Calculated properties

Li$_{2}$Mn$_{3}$SeO$_{8}$ [R$\bar{3}$m] by PBE+U -> largest spin moment on one atom 4.140 μB
8H-SiC [P6$_{3}$mc], +1.6% (0001) biaxial strain, out-of-plane dimension fixed by GFN1-xTB (tight binding) -> electron effective mass 0.55 electron masses; vs expt.: unstrained SiC (α, wurtzite, P63mc): electron mass 0.6 m_e
ordered HfSn$_{0.5}$Ge$_{0.5}$O$_{4}$ [P2/m] by SevenNet-0 (machine-learned potential) (remark: without LO-TO splitting) -> highest zone-center phonon 757 cm⁻¹
ordered AlSe$_{0.75}$S$_{0.25}$ [P3m1] by PBE+D3(BJ) -> electron effective mass 0.48 electron masses
AlTlS$_{2}$ [P6$_{3}$/mmc], at the lattice parameters of ScTlS$_{2}$ by B3LYP -> computed band gap 1.3 eV
CuZnO$_{2}$ [Cm], at 12 GPa by PBE+D4 -> density of states within about 0.2 eV of the Fermi level 0.693 states/eV per atom
GaAlS$_{3}$ [R$\bar{3}$] by PBE+D3(BJ) -> hole mass (harmonic mean over directions) 0.645 m_e
Li$_{2}$PdBr$_{4}$ [P4/mmm] by r²SCAN -> formation energy -1.1 eV per atom
Heusler TiCo2Sn [Fm-3m], at 4.5 GPa by GGA-PBE (remark: doubtful) -> density of states within about 0.2 eV of the Fermi level 0.314 states/eV per atom
ordered K$_{0.5}$Li$_{0.5}$NbO$_{3}$ [R3] by GGA-PBE -> computed band gap 4.0 eV
beta-Sn$_{3}$N$_{4}$ by HSE06@PBE -> computed smallest direct gap 1.297 eV; vs expt.: Sn3N4 (γ, spinel, Fd-3m): band gap 1.55 eV
Cu3Au-type PtNi$_{3}$ by LAK (remark: doubtful: it includes the strain energy of another functional's geometry) -> formation energy -0.1 eV per atom
Mo$_{2}$Ir [Fm$\bar{3}$m] by GGA-PBEsol -> density of states within about 0.2 eV of the Fermi level 0.986 states/eV per atom, mean Fermi velocity 3.766 10⁵ m/s
ZrVSe4 [Pc] by HSEsol -> largest spin moment on one atom 1.748 μB
ordered Sc$_{0.8}$In$_{0.2}$N [R$\bar{3}$m], +1% equibiaxial strain in (0001) by r²SCAN -> volume 12 Å³ per atom
Cd$_{3}$S$_{2}$Se [Imm2] by GGA-PBEsol -> elastic Debye temperature 205.3 K
ZnSnO$_{2}$ [P4mm] by PBE+D3(BJ) (remark: doubtful: the cell is unstable against strain in DFT) -> elastic constant C11 90.57 GPa, elastic constant C12 83.90 GPa, elastic constant C13 9.72 GPa, elastic constant C33 20.61 GPa, elastic constant C44 -5.15 GPa
ordered Sn$_{0.25}$Ge$_{0.25}$Si$_{0.5}$O$_{2}$ [Cmm2] by SevenNet-0+D3(BJ) (machine-learned potential) -> volume 9 Å³ per atom
RuNiIrAl2 [I4mm] by GGA-PBE -> formation energy -0.2 eV per atom
TaNb$_{2}$AsO$_{10}$ [Pm] by GGA-PBEsol -> computed smallest direct gap 2.002 eV
Mn$_{2}$InB$_{2}$ [Cmmm], [001]–[100] shear strain: +5.4% by GGA-PBEsol -> mean distance to the nearest neighbour 2.041 Å, shortest distance from In to its first shell of neighbours 2.620 Å
A15 Ti$_{3}$Ir, uniaxial strain ∥ [111]: -0.8% by GGA-PBE (remark: without LO-TO splitting) -> highest zone-center phonon 319 cm⁻¹
Sn$_{3}$SSe$_{5}$ [P3m1] by PBE+D3(BJ) -> volume 25 Å³ per atom
CoPdSi$_{4}$ [I4$_{1}$/amd] by PW91 (remark: doubtful: it includes the strain energy of another functional's geometry) -> formation energy -0.3 eV per atom